Simulation summary

| crystal | case | theory | remark | result |
|---|---|---|---|---|
| phosphosilicate glass with one P to eight Si (modelled as Si32P4O74) | one H2O molecule, at one cell's bottleneck, in a ring of 8 Si, 1 P and 9 O atoms, centred 2.15 Å from the nearest atom of the undisturbed glass, closest contact H to O 1.78 Å, at the transition state | r2SCAN+rVV10 | the glass is a bond-switching model | highest harmonic frequency of the guest (host atoms fixed) 3810 1/cm; ω_harm of the guest (2nd highest mode, fixed host) 3700 1/cm; harmonic vibrational frequency of the guest's 3rd highest mode with the glass atoms frozen 1590 1/cm; 4th highest harmonic frequency from the guest-only partial Hessian 680 1/cm; 5th highest harmonic frequency from the guest-only partial Hessian 550 1/cm; 6th highest harmonic frequency from the guest-only partial Hessian 290 1/cm |
| compacted SiO2 glass | one Ar atom, at rest in the deepest energy well of a single cell, centered 2.76 Å from the closest atom of the undisturbed matrix, with a closest contact of 2.88 Å between Ar and O | r2SCAN+rVV10 | the glass is a bond-switching model | highest harmonic frequency of the guest (host atoms fixed) 140 1/cm; ω_harm of the guest (2nd highest mode, fixed host) 120 1/cm; harmonic vibrational frequency of the guest's 3rd highest mode with the glass atoms frozen 100 1/cm |
| amorphous SiC:H with a hydrogen content of 42 at.% (simulation cell Si40C44H60) | one Kr atom, at rest in the deepest energy well of a single cell, centered 2.44 Å from the closest atom of the undisturbed matrix, with a closest contact of 2.59 Å between Kr and H | r2SCAN+rVV10 | the glass is a bond-switching model | highest harmonic frequency of the guest (host atoms fixed) 110 1/cm; ω_harm of the guest (2nd highest mode, fixed host) 60 1/cm; harmonic vibrational frequency of the guest's 3rd highest mode with the glass atoms frozen 30 1/cm |
| Si4O5N2 glass | one H2O molecule, transition state for passage through the bottleneck of one cell (ring of 6 Si, 1 N and 5 O), centred 1.91 Å from the nearest atom of the undeformed glass, tightest contact H to O at 1.88 Å | r2SCAN+rVV10 | a learned potential made the glass; for the intact gas, which may also react with the glass | 7th highest harmonic frequency from the guest-only partial Hessian 340 1/cm; 8th highest harmonic frequency from the guest-only partial Hessian 290 1/cm |